| Crystal | Case | Theory | Remark | Minimum O–H bond length [Å] | Longest O-H bond distance [Å] | Bonded O–Hf distance [Å] | H···A hydrogen-bond length (accepted from O) [Å] | H-to-acceptor separation in the shortest hydrogen bond donated to oxygen [Å] |
|---|---|---|---|---|---|---|---|---|
| amorphous HfO2 with 6.7 OH per nm² | surface O atom (bonded to 2 H and Hf; accepting an H bond from O, donating 2 H bonds to O; 1.5 Å below the adsorbate-free surface's top heavy atom) beside reacted hexafluoroacetylacetone (enol) (split into C5HF6O2 (on Hf) and H (on O)), coverage 0.84 per nm² | r²SCAN+rVV10 | one small patch, and a learned potential made the glass; other products may be lower | 0.99 | 1.01 | 2.26 | 2.22 | 1.68 |